When a C atom (in C2H6Pt; bonded to 3 H and Pt; one of 2 alike) of reacted Pt(MeCp)Me3 (split into C8H13Pt (on Si) and CH3 (on Si)) on clean Si(100)-p(2×2) surface with asymmetric dimers (coverage 0.85 per nm²) is calculated with r²SCAN ΔSCF on r²SCAN+rVV10 geometries (remark: not checked against measurements; other products may be lower), the core-level C 1s binding-energy shift (relative to C bonded to 3 H and Pt in gaseous Pt(MeCp)Me3) is -0.56 eV, the initial-state part of the C 1s shift (relative to C bonded to 3 H and Pt in gaseous Pt(MeCp)Me3) is 1.28 eV and the final-state (screening) part of the C 1s shift (relative to C bonded to 3 H and Pt in gaseous Pt(MeCp)Me3) is -1.84 eV.
We ran r²SCAN+rVV10 on the reaction [C6H5O]* + MoO2Cl2 → Cl* + [C6H5O]MoO2Cl at a full inhibitor layer of phenol (bound by phenol + OH* → C6H5O* + H2O; 3.6 per nm²) on OH-terminated amorphous Al2O3 (7.2 OH nm⁻²) (1.11 nm² cell) (remark: not checked against measurements; from a constrained structure, not a true saddle; one patch of a glass that a learned potential made; the products lie above the transition state; the slab has a lower form) and found that its transition-state energy (relative to the separated reactants) is 0.15 eV.
When the gas-phase reaction ZrCl3(NEt2) → ZrCl3(NHEt) + C2H4 is calculated with ωB97M-V//PBE0-D3(BJ) (remark: not checked against measurements), the reaction enthalpy at 298 K is 83.4 kJ/mol, the Gibbs energy of reaction at 298 K and 1 bar is 33 kJ/mol, the Gibbs energy of reaction at 500 K and 1 bar is -3 kJ/mol and the Gibbs energy of reaction at 700 K and 1 bar is -39 kJ/mol.
We ran TASK on r²SCAN geometries on In-doped Si3Ge (P-4m2, 2.08% of Ge sites substituted, 2.5×10²⁰ cm⁻³) (ordered alloy, periodic array of neutral dopants, at the undoped r2SCAN lattice, no spin-orbit coupling) (remark: the same calculation in HSE06 missed its lab check) and found that its optical effective mass (undoped host with as many holes in rigid bands) is 0.286 m_e and its unscreened plasma energy (undoped host with as many holes in rigid bands) is 1.10 eV.
When the reaction Al-N + H2O → Al-OH + H-N of one molecule with one Al-N bond in vitreous Al3O3N (at one 1.82 Å bond picked as typical, with the attacked Al bonded to 2 O and 2 N, and the leaving N to 4 Al at angles of 106°, 115° and 127° to the bond, before the molecule comes) is calculated with r²SCAN+rVV10 (remark: a learned potential made the glass), the Bader charge of the attacked Al is 2.43 e and the Bader charge of the leaving N is -2.39 e.
We ran r²SCAN + harmonic transition-state theory on a Si dangling bond (backed by three Si) near the interface of HfO2 on Si(001) (0.6 Å into the Si from interface 1, the upper (001) face of Si against HfO2, total charge 0, reaction: Si-H → H in one of that atom's back bonds) (remark: one path at one site in one model; only H's modes are counted; no tunnelling; the same calculation in HSE06 missed its lab check) and found that its kinetic isotope effect on the forward rate, hydrogen over deuterium (at 125 °C) is 1.8 and its kinetic isotope effect on the forward rate, hydrogen over deuterium (at 400 °C) is 1.6.
When gaseous IrF6 (name: iridium hexafluoride) is calculated with ωB97M-V//ωB97X-D3(BJ), the Ir 5d share of the extra electron's orbital in the relaxed anion is 59 %, the F 2p share of the extra electron's orbital in the relaxed anion is 39 % and the root-mean-square radius of the extra electron's orbital in the relaxed anion is 1.4 Å.
We ran r²SCAN+rVV10 on one H2 molecule in vitreous HfSiO4 (at one cell's lowest site, centred 2.69 Å from the nearest atom of the undisturbed glass, closest contact H to O 2.36 Å) (remark: not checked against measurements; a learned potential made the glass) and found that its solution energy (from the free gas, negative if bound) is -0.09 eV and its zero-point correction to the solution energy is 0.08 eV.
When the etch step (*O)2(*S)SiF + HCl(g) → (*O)2SiClF + *SH (HCl breaking the Si-S back bond; S in place of one of the site's O neighbours) on hydroxylated α-cristobalite SiO2(101) (4.9 OH/nm², single silanols) (1.63 nm² cell) is calculated with HSE06-D3(BJ)//r²SCAN+rVV10 with a CCSD(T) cluster correction (remark: not checked against measurements), the adsorption energy before reaction (negative if bound) is -0.29 eV and the reaction energy (from the separated reactants to the product) is 0.67 eV.
We ran B3LYP-D4/C-PCM on transition state 2 for aqueous-phase rupture of the Al–O bond by F⁻ in an Al(OH)F(H2O)-OAl(OH)2(H2O) cluster representing Al2O3 (3 further explicit waters, etchant at 1 mol/L, a path on which the metal first binds the new group; at this point: Al-O breaks) and found that its Al-O distance (bond to the leaving group) is 2.662 Å and its magnitude of the imaginary frequency is 97 cm-1.
We ran DFT-r2SCAN on Sn-doped polar orthorhombic Hf0.5Zr0.5O2 (Pca2₁) with Sn on 18.8% of cation sites (stress-free, one quasi-random Hf13Zr13Sn6O64 cell, uniform polarization reversal through the tetragonal structure) (remark: the same calculation in r2SCAN+rVV10 missed its lab check; real films switch at far lower fields) and found that its intrinsic coercive field from the path's steepest slope (forward) is 16.0 MV/cm and its intrinsic coercive field from the path's steepest slope (backward) is 15.5 MV/cm.
We ran HISS on Si on N's site in wurtzite AlN (P63mc) (net spin 3 μB at charge +2 and 2 μB at charge +1) (remark: the spin is unsure; such values missed their lab check) and found that its emission width at 0 K (electron capture at charge +2) is 0.54 eV and its emission width at 0 K (hole capture at charge +1) is 0.52 eV.
When the (311) surface of NiSi2 (Fm-3m) (outer planes as cut: Si/Si/Ni/Si at depths of 0.0/0.8/1.2/1.6 Å) is calculated with optB88-vdW//rev-vdW-DF2 (remark: not checked against measurements), the work function is 4.90 eV. As measured, NiSi2 (Fm-3m) has a work function of 5.03 eV.
We ran r²SCAN + T-matrix and Boltzmann transport on an Al-for-Mg substitution in magnesium oxide (Fm-3m) (charge +1, no free-carrier scattering) (remark: this method missed its lab check on dopants that give free carriers; the defect's scattering is probably a little low) and found that its threshold defect concentration (lowering the lattice thermal conductivity at 300 K by 10%) is 1.5e+20 cm⁻³.
When wurtzite AlN alloyed with In at 8.33% of the cation sites ((0001) film at +3% biaxial strain, one quasi-random Al44In4N48 cell, lowest unconstrained path found for polarization reversal in 48 formula units) is calculated with r²SCAN+rVV10 (remark: not checked against measurements), the switching barrier is 78.3 meV per formula unit.
We ran transition-state theory on optB88-vdW//r²SCAN+rVV10 on the reaction [C4H10N]H* + HfCp(NMe2)3 → [C4H10N]Hf(C5H5)(NMe2)2* + HNMe2 (HfCp(NMe2)3 = (cyclopentadienyl)tris(dimethylamido)hafnium) at a full inhibitor layer of butylamine (bound by BuNH2 → C4H11N*; 1.7 per nm²) on non-crystalline Si3N4 with 4.3 surface NH2 and 4.3 surface NH per square nanometer (1.16 nm² cell, gas at 10 Pa) (remark: not checked against measurements; an unconfirmed saddle; its edge-sharing tetrahedra may be unusually reactive; one patch of a glass that a learned potential made; other bonds change too; the slab has a lower form; with estimated vibrations) and found that its Arrhenius activation energy of the reaction from the adsorbed state (250 °C) is 0.95 eV, its log10 of the rate constant of the reaction from the adsorbed state in s⁻¹ (250 °C) is 2.7 and its log10 of the reaction probability per collision (250 °C) is -4.5.